1. MnFe6 [C2/m], (100) surface, 13.3 Å film: PBE net moment 2.15 μB per atom
2. CdCl2 (cadmium(II) chloride) [R-3m], atomically thin sheet, 2L: PBE+D3(BJ) ionization potential 7.96 eV
3. (001) Co2Cu3 surface [Immm], slab thickness = 18.4 Å: PET-OMat-S (machine-learned potential) surface energy 1.80 J/m²
4. Ta2O5 (tantala) [Cm]: r2SCAN lattice constant a 12.67 Å, lattice constant b 7.003 Å, lattice constant c 7.166 Å, density 8.155 g/cm³, mean distance to the nearest neighbour 1.939 Å, β of the conventional cell 121.9 ° [measured: Ta2O5 (phase not stated): density 8.2 g/cm³ (printed as specific gravity)]
5. In4O3Te3 [P1]: r2SCAN density of states within about 0.4 eV of the Fermi level 0.033 states/eV per atom
6. Mg2PtSi [P63/mmc], neutral platinum-on-silicon antisite defect (Pt(Si)), 32-atom supercell, elemental reference states: LDA defect formation energy 0.03 eV
7. Ta2Nb3N5 [Amm2], substitutional carbon impurity at the nitrogen site (C(N)) (site 1 of 3), with 10% carbon: vdW-DF-C09 (remark: doubtful) density of states within about 0.4 eV of the Fermi level 0.218 states/eV per atom
8. (100) GeSi5 surface [I-4m2], H-terminated 3.9 Å slab: PBE electron affinity 2.80 eV
9. (010) GaAlSb2 surface [Pmc21], slab thickness = 22.5 Å: r2SCAN surface energy 0.57 J/m²
10. PtNi3Al4 [P4/mmm], Ga substituting for Ni (site 1 of 2), 1 in 12: PBE (remark: doubtful) substitution energy 1.75 eV
11. Ga2SeS [C2/m], sheet, 2 layers: r2SCAN+rVV10 mean electron mass 0.18 electron masses
12. CdHgS2 [R3m]: PBE (remark: doubtful) energy of formation -0.42 eV per atom
13. Sn2Ge3Si3 [Pm], neutral silicon self-interstitial (Si(i)), 32-atom supercell, elemental reference states: SevenNet-0 (machine-learned potential) (remark: doubtful) defect formation energy 1.90 eV
14. InGaBi2 [P3m1]: PET-OMAD-S (machine-learned potential) elastic constant C44 12.75 GPa
15. ZrCuSiAs [P4/nmm]: optB86b-vdW (remark: doubtful: it includes the strain energy of another functional's geometry) energy of formation -0.63 eV per atom
16. (11-20) Si3Ge2Sn surface [P3m1], H-terminated 8.0 Å slab: PET-OMat-S (machine-learned potential) surface energy relative to the bulk and H2 molecules 0.064 J/m²